{"compound": "gas-phase ligand exchange between TiBr4 and SiH2Cl2 to form TiBr3Cl and SiH2BrCl", "method": "ωB97X-D3(BJ)", "r(Ti–Cl) for the bond formed in the first product [angstrom]": 2.15, "Mayer bond order of the first product's new titanium–chlorine bond": 1.23, "q_Hirshfeld(Ti) in product 1 [e]": 0.33, "d(Si–Br) of the new bond in the second product [angstrom]": 2.20, "Mayer bond order (MBO) of the newly formed Si–Br bond in the second product": 1.18, "q_Hirshfeld(Si) in product 2 [e]": 0.33}
{"compound": "clean copper (111) surface", "system": "RuO4 adsorbed on a full inhibitor layer of diethyl sulfide (bound by Et2S → C4H9S* + ½ H2; 2.7 per nm²), 1.48 nm² of surface per supercell", "method": "r2SCAN+rVV10", "remark": "not checked against measurements; the inhibitors move aside, over an unknown barrier", "adsorption energy for molecular (undissociated) adsorption, negative if favorable [eV]": -3.73}
{"compound": "O2 (one molecule) on hexagonal bilayer SiO2 (free-standing, no defects)", "system": "in the van der Waals well", "method": "HSE06-D3(BJ) on r2SCAN+rVV10 geometries", "magnetic moment from the integrated net spin density [μ_B]": 2, "calculated Γ–Γ electronic gap with 84 membrane atoms per supercell [eV]": 5.24}
{"compound": "the reaction CH3CH2CH2* → CH3CHCH2* + H* on Al-terminated RuAl(100)", "method": "rev-vdW-DF2", "remark": "not checked against measurements", "ΔEr (each adsorbed species calculated separately) [eV]": 0.46}
{"compound": "Ru(C2H5)F4* → RuF4* + C2H5* on Ru(0001)", "method": "r2SCAN+rVV10//rev-vdW-DF2", "remark": "this method puts whole depositions too far uphill", "ΔEr (each adsorbed species calculated separately) [eV]": -0.16}
{"compound": "gas-phase ion-pair formation e⁻ + Hf(CH2Ph)Cl3 → HfCl3⁻ + CH2Ph⁺ + e⁻", "method": "ωB97M-V//ωB97X-D3(BJ)", "remark": "not checked against measurements", "0 K thermochemical threshold energy [eV]": 8.88}
{"compound": "B4 ZnO with 4.17 uncompensated O vacancies per 100 O sites", "system": "Zn48O46 periodic cell, no epitaxial constraint, relaxed lattice", "method": "HSE", "remark": "the same calculation in r2SCAN+rVV10 missed its lab check", "optical dielectric constant normal to the c-axis": 3.97, "extraordinary component of the high-frequency dielectric tensor, E ∥ c": 4.04}
{"compound": "initially clean W(110) with 4.7 Cl atoms added per nm²", "system": "recoil ejection of WCl from the surface, kick along the outward normal to the group WCl as a whole with ligands that it shared with its neighbours, which has 10 W-W, 1 W-Cl and 2 Cl-W bonds to the surface and whose W lies 1.83 Å below the highest atom, 0.85 nm² cell at 0 K, one trajectory after a recoil of 13.84 eV", "method": "r2SCAN molecular dynamics", "net restoring force F acting on the recoiling WCl at 158.89 fs [eV/Å]": 1.71, "net restoring force F acting on the recoiling WCl at 201.78 fs [eV/Å]": 1.02, "net restoring force F acting on the recoiling WCl at 255.19 fs [eV/Å]": 0.37}
{"compound": "amorphous indium gallium zinc oxide with an atomic ratio of In:Ga:Zn = 2:1:3", "system": "Ga atom (neighbours O at 1.82, 1.86, 1.91, 2.06 and 2.15 Å; nearest metal Zn at 2.66 Å), melt-quench model no. 2, without defects", "method": "HSE06 ΔSCF on r2SCAN geometries", "remark": "not checked against measurements; a learned potential made the glass", "Ga 2p XPS binding energy shift vs. the mean over Ga atoms in the defect-free film [eV]": -0.11}
{"compound": "amorphous indium gallium zinc oxide with an atomic ratio of In:Ga:Zn = 1:1:2", "system": "In atom (bonded to 6 O; 2.89 Å from the defect) at an O vacancy holding two H (charge +2; as one H on metal and a hydroxyl; the missing O was bonded to 1 In, 1 Ga and 2 Zn; nearest metals In at 2.0 Å, Zn at 2.2 Å, Zn at 2.4 Å, Ga at 2.6 Å and Zn at 3.5 Å)", "method": "r²SCAN", "remark": "such values missed their lab check, which had only other elements; a learned potential made the glass; includes a lasting rearrangement of the glass", "¹¹⁵In C_Q [MHz]": 224, "quadrupolar asymmetry parameter ηQ": 0.73}
{"compound": "Mo self-diffusion along the metastable form of the coincidence interface of Mo(110) with two sheets of graphene", "system": "graphene strained by -0.1% and -2.6% to fit a 16:22 surface-cell match at 6.2° rotation", "method": "r2SCAN+rVV10", "remark": "the same calculation in r2SCAN missed its lab check; an idealized interface; the clean interface may be only metastable", "Arrhenius activation energy for diffusion along [-111], including any point-defect formation term [eV]": 2.32, "Arrhenius activation energy for diffusion along [1-12], including any point-defect formation term [eV]": 2.32}
{"compound": "pristine Cu2O(111)", "system": "ordered monolayer of the phosphonic acid C11H23O3P (R-PO(OH)2 → RPO3H* + H*, R = undec-10-enyl, H* on a surface anion), areal density 4.84 nm⁻², 3-molecule supercell", "method": "optB88-vdW on rev-vdW-DF2 geometries", "remark": "not checked against measurements; a non-stoichiometric surface may be more stable; not every molecule is bonded to the surface; protons moved, so the layer isn't quite the equation's product; includes a rearrangement of the surface", "reaction energy per molecule relative to the uncoated surface and gas-phase molecules (negative = favorable) [eV]": -3.23}
{"compound": "reaction SiCH3* → CH3* + Si* on Si-terminated TiSi(210) (axes b < c < a)", "method": "rev-vdW-DF2", "carbon-silicon distance in the activated complex (bond being broken) [angstrom]": 2.72, "ν_imag of the transition state (magnitude, slab frozen) [cm^-1]": 159, "net Bader charge of the adsorbate at the transition state [e]": -0.43, "ZPE(TS) − ZPE(reactant state) [eV]": -0.07}
{"compound": "isolated slab with 6 metal-atom layers built from bulk antipolar Pbca Hf0.5Zr0.5O2 in the (100) orientation", "system": "1 H2O adsorbed on each side of the slab per 27 Å² cell, Hf and Zr on alternating planes, indexed to a 10.0 × 5.2 × 5.1 Å bulk cell", "method": "PBEsol on r2SCAN+rVV10 geometries", "remark": "not checked against measurements; sensitive to the arrangement of H", "vacuum-level difference ΔE_vac between the two sides (absolute value) [eV]": 0.00}
{"compound": "removal of one hydrogen atom from an isolated CH2FCHF2 molecule to leave CH2FCF2", "system": "parent molecule: 1,1,2-trifluoroethane", "method": "r2SCAN-D4//ωB97X-D3(BJ)", "remark": "not checked against measurements", "bond cleavage energy at 0 K [eV]": 4.03}
{"compound": "wurtzite BeO", "space_group": "P63mc", "system": "Si on O's site", "method": "r²SCAN", "remark": "this charge state isn't settled", "Bader charge on Si for defect charge state q = +6 [e]": 3.33, "Bader charge on Si for defect charge state q = +4 [e]": 1.73, "Bader charge on Si for defect charge state q = +1 [e]": -0.79, "Bader charge on Si for defect charge state q = 0 [e]": -1.47, "Bader charge on Si for defect charge state q = -1 [e]": -2.19, "Bader charge on Si for defect charge state q = -2 [e]": -2.89}